Si, Ni_{i}–Zn_{Si}, charge -1, spin 1/2, about Cs symmetry, nucleus: Si with 4 Si at 2.36 Å, 5.88 Å from the atom with the most spin, mean of 2 alike by DD-PBE0 on HSE06 geometries (remark: the isotropic part lacks core polarization) => isotropic ²⁹Si hyperfine coupling a -17.0 MHz, axial ²⁹Si hyperfine coupling b (A∥ = a + 2b) -2.56 MHz